We ran PBEsol on HSE06 geometries on Si on Hf's site next to interstitial N in monoclinic HfO2 [P21/c] (charge +2, spin 1/2, about C1 symmetry, nucleus: O with 1 N at 1.32 Å and 3 Hf at 2.26 to 2.74 Å, 1.32 Å from the atom with the most spin) and found that its ¹⁷O A_iso is -8.11 MHz, its anisotropic part b of the ¹⁷O hyperfine interaction (A∥ = a_iso + 2b) is -23.5 MHz, its ¹⁷O NQCC is -12.3 MHz and its N↑ − N↓ in the atom's Voronoi cell is 0.137 electrons.